Simulation summary

(101) Pt2Ni5 surface (space group I4/mmm), 7.9 Å film | LDA | net magnetic moment: 0.6 μB/atom
Pt2CuAl (space group I4/mmm), Pt_Cu× defect, 32-atom cell, from the pure elements | r2SCAN+SOC (remark: doubtful: it includes the strain energy of another functional's geometry) | formation energy: 0.8 eV
Ti4Rh3 (space group R-3), Ti_Rh× defect, 28-atom cell, Rh-rich | PBEsol | formation energy: 2.3 eV
Hf3TaRu4 (space group P4/mmm), Vac_Ta× defect, 32-atom cell, from the pure elements | SCAN+rVV10 (remark: doubtful: it includes the strain energy of another functional's geometry) | formation energy: 1.9 eV
Sr2LaInTe4 (space group P2/m), I_Te defect (next to 2 In, 1 La and 3 Sr), 1 in 16 | HSE06 (remark: doubtful) | net spin moment of the cell: 0.000 μB | largest spin moment on one atom: 0.000 μB
CdHg2STe2 (space group Cmc21) | PBEsol (remark: without LO-TO splitting) | highest zone-center phonon frequency: 267 cm-1
(110) Ba3Cu2Si4 surface (space group C2/m), 7.7 Å film | r2SCAN | density of states within about 0.2 eV of the Fermi level: 0.532 states/eV per atom
CaPt3P (space group I4mm), Ca_i× defect, 25-atom cell, from the pure elements | HSE06 (remark: doubtful: it includes the strain energy of another functional's geometry) | formation energy: 2.3 eV
Fe5Al3 (space group Im-3m), neutral Fe vacancy (next to 8 Fe), 32-atom cell, Al-rich | PBEsol | formation energy: 2.0 eV
CsPrZnTe3 (space group Cmcm) | HSE06 | density of states within about 0.4 eV of the Fermi level: 0.000 states/eV per atom | largest spin moment on one atom: 2.026 μB
Hf3Zr2C3N2 (space group Cm), S_C defect (site 1 of 3), 1 in 9 | r2SCAN+SOC (remark: doubtful: it includes the strain energy of another functional's geometry) | substitution energy: 0.2 eV
ZrNiAuAl (space group P-3m1) | SevenNet-0 (machine-learned potential) | bulk modulus: 135 GPa